DFT results

B2 AgCd(110) slab, 7.0 Å film
functional: DFT (PBEsol)
surface formation energy: 0.9 J m⁻²